Computed values

crystal & space group & theory & result \\
\hline
ScY$_2$N$_3$ & Immm, no. 71 & PBEsol & shear modulus (Hill average) 134.4 GPa; Young's modulus (Hill average) 323.2 GPa; Poisson's ratio (Hill average) 0.202; longitudinal speed of sound in a polycrystal 8.080 km/s; transverse speed of sound in a polycrystal 4.938 km/s; elastic Debye temperature 685.3 K \\
NaSbF6 & R-3 & PBEsol & shear modulus (Hill average) 7.31 GPa; Young's modulus (Hill average) 15.71 GPa; elastic constant C11 13.98 GPa; elastic constant C12 -4.04 GPa; elastic constant C13 6.90 GPa \\
Zr$_2$ScFe$_3$Pt$_6$ & C2/m, no. 12 & PET-OMat-S (machine-learned potential) & shear modulus (Hill average) 81.79 GPa; Young's modulus (Hill average) 207.5 GPa; highest zone-centre vibration of the computed cell 256.8 cm⁻¹; energy of mixing from ScFePt2 and ZrFePt2 in the P4/mmm structure -0.549 meV/atom; Poisson's ratio (Hill average) 0.268; longitudinal speed of sound in a polycrystal 4.311 km/s \\
ordered LiGa$_{0.5}$Al$_{0.5}$SeS & C2, no. 5 & MACE-MPA-0 (machine-learned potential) & shear modulus (Hill average) 20.30 GPa; Young's modulus (Hill average) 52.36 GPa; Poisson's ratio (Hill average) 0.290; longitudinal speed of sound in a polycrystal 4.643 km/s; transverse speed of sound in a polycrystal 2.527 km/s; elastic Debye temperature 300.8 K \\
Ti3PtS4Se2Te2 & P1 & r²SCAN+D3(BJ) & shear modulus (Hill average) 20.39 GPa; Young's modulus (Hill average) 50.94 GPa; Poisson's ratio (Hill average) 0.249 \\
TaVPd$_2$Al$_2$ & P$\bar{4}$m2, no. 115 & LDA & shear modulus (Hill average) 62.36 GPa; Young's modulus (Hill average) 166.1 GPa; elastic constant C11 257.7 GPa; elastic constant C12 103.0 GPa; elastic constant C13 132.4 GPa; elastic constant C33 229.4 GPa \\
La2Mn4Al3GaC2 & I4mm & MACE-MPA-0 (machine-learned potential) & shear modulus (Hill average) 73.12 GPa; Young's modulus (Hill average) 178.0 GPa; highest zone-centre vibration of the computed cell 511.1 cm⁻¹; energy of mixing from LaMn2Al2C and LaMn2Ga2C in the P4/mmm structure -0.644 meV/atom; Poisson's ratio (Hill average) 0.217; longitudinal speed of sound in a polycrystal 5.766 km/s \\
Li$_5$AgSb$_2$O$_8$ & P$\bar{4}$, no. 81 & MACE-MPA-0 (machine-learned potential) & shear modulus (Hill average) 17.16 GPa; Young's modulus (Hill average) 46.52 GPa; highest zone-centre vibration of the computed cell 711.2 cm⁻¹; Poisson's ratio (Hill average) 0.356; longitudinal speed of sound in a polycrystal 4.229 km/s; transverse speed of sound in a polycrystal 2.001 km/s \\
YTlS$_2$ & C2/m, no. 12 & PET-OMAD-S (machine-learned potential) & shear modulus (Hill average) 27.64 GPa; Young's modulus (Hill average) 70.02 GPa; highest zone-centre vibration of the computed cell 264.8 cm⁻¹; Poisson's ratio (Hill average) 0.267; longitudinal speed of sound in a polycrystal 3.829 km/s; transverse speed of sound in a polycrystal 2.159 km/s \\
ScMnCuPt & F$\bar{4}$3m, no. 216 & MACE-MPA-0 (machine-learned potential) & shear modulus (Hill average) 30.43 GPa; Young's modulus (Hill average) 83.67 GPa; elastic constant C11 123.5 GPa; elastic constant C12 105.3 GPa; elastic constant C44 64.25 GPa; Poisson's ratio (Hill average) 0.375 \\
TaAu & Pmma, no. 51 & PET-OMat-S (machine-learned potential) & shear modulus (Hill average) 66.76 GPa; Young's modulus (Hill average) 179.0 GPa; Poisson's ratio (Hill average) 0.340; longitudinal speed of sound in a polycrystal 3.935 km/s; transverse speed of sound in a polycrystal 1.936 km/s; elastic Debye temperature 248.7 K \\
MgBe$_2$F$_6$ & P$\bar{3}$1m, no. 162 & PBEsol & shear modulus (Hill average) 64.76 GPa; Young's modulus (Hill average) 165.2 GPa; elastic constant C11 233.4 GPa; elastic constant C12 93.70 GPa; elastic constant C13 67.29 GPa \\
LiMgPtSn & F-43m & PET-OMAD-S (machine-learned potential) & shear modulus (Hill average) 39.11 GPa; Young's modulus (Hill average) 102.5 GPa; elastic constant C11 110.9 GPa; elastic constant C12 80.32 GPa; elastic constant C44 71.85 GPa; Poisson's ratio (Hill average) 0.311 \\
Ca2Sn4Se5S & Cmmm & PET-OMat-S (machine-learned potential) & shear modulus (Hill average) 25.08 GPa; Young's modulus (Hill average) 64.32 GPa; highest zone-centre vibration of the computed cell 186.1 cm⁻¹; energy of mixing from CaSn2S3 and CaSn2Se3 in the I4/mmm structure 0.949 meV/atom; Poisson's ratio (Hill average) 0.282; longitudinal speed of sound in a polycrystal 4.065 km/s \\
CsKSeF6 & P312 & PET-MAD-S 1.6+D3(BJ) (machine-learned potential) & shear modulus (Hill average) 3.91 GPa; Young's modulus (Hill average) 10.84 GPa; elastic constant C11 33.32 GPa; elastic constant C12 26.20 GPa; elastic constant C13 15.73 GPa; elastic constant C33 11.96 GPa \\
BaPbHfZrO$_6$ & Cm, no. 8 & MACE-MPA-0+D3(BJ) (machine-learned potential) & shear modulus (Hill average) 37.39 GPa; Young's modulus (Hill average) 103.1 GPa; highest zone-centre vibration of the computed cell 763.3 cm⁻¹; energy of mixing from BaPbHf2O6 and BaPbZr2O6 in the Imm2 structure 0.247 meV/atom; Poisson's ratio (Hill average) 0.379; longitudinal speed of sound in a polycrystal 4.865 km/s \\